DFT results

* SiO2 (amorphous) with 2.1 × 10¹⁴ OSiMe3/cm² and 2.1 × 10¹⁴ OH/cm², etch step (*O)3Si(OH) + H2O(g) → (*O)2Si(OH)2 + *OH (H2O breaking the Si-O back bond), initial d(Si-O) = 1.60, 1.61, 1.62, 1.65 Å at the reacting Si, 1.65 Å bond broken, cell area 1.45 nm²: r2SCAN+rVV10 (remark: this method missed its lab check on barriers; a higher saddle may lie on the way; one patch of a glass that a learned potential made; one site of one small amorphous model) Ea (from the adsorbed state) 1.55 eV, transition state energy ETS referenced to the free reactants 0.96 eV, activation energy of the reverse reaction 1.09 eV
* Si(110), with one H on each top Si atom, etch step (*Si)(*SiH)SiCl2 + HCl(g) → (*Si)SiCl3 + *SiH2 (HCl breaking the Si-Si chain bond; once the site has reacted with 1 HCl), 1.25 nm² cell: HSE06-D3(BJ)//r2SCAN+rVV10 with a ωB97M-V cluster correction (remark: r2SCAN+rVV10 missed its lab check on barriers) Ea (from the adsorbed state) 1.88 eV, transition state energy ETS referenced to the free reactants 1.69 eV, activation energy of the reverse reaction 1.28 eV